Simulation summary

[DFT-PBE] cubic Be5Pd in F-43m, cubic: D(E) averaged from about 0.2 eV below to about 0.2 eV above E_F = 0.151 states/eV per atom
[DFT-PBE] rhombohedral TaTi4C5 in R-3m, rhombohedral, +1.5% (0001) biaxial strain: D(E) averaged from about 0.2 eV below to about 0.2 eV above E_F = 0.214 states/eV per atom